First-principles data

1. orthorhombic Al2B2Cr3 (Cmmm), +2% (001) biaxial strain, out-of-plane dimension fixed: GGA-PBEsol (remark: not the ground state) magnetic moment per atom 0.4 μ_B/atom
2. rhombohedral Al3CrO8Zn2 (R-3m): PBEsol+SOC magnetic moment per atom 0.2 μ_B/atom